Calculated properties

[r2SCAN+rVV10] Si(111), with one Cl on each top Si atom, etch step Br2(g) → 2 Br (near the surface, with no covalent bond to it), with none of the surface's bonds parted (the first reaction of Br2 near the Si-Si back bond of (*Si)3SiCl), 1.15 nm² cell: zero-point vibrational energy correction to the adsorption energy before reaction = 0.01 eV
[r2SCAN+rVV10] surface-chlorinated monoclinic HfO2(-111) (Cl coverage: 9.2 atoms/nm²), ligand transfer Cl* + H(Me2amd) → Me2amd* + HCl (Me2amd = N,N'-dimethylacetamidinate), which hands Me2amd to a top Hf atom (originally bonded to 4 O and 3 Cl), 1.31 nm² slab cell (remark: includes the strain of a crowded layer): zero-point vibrational energy correction to the adsorption energy before reaction = 0.04 eV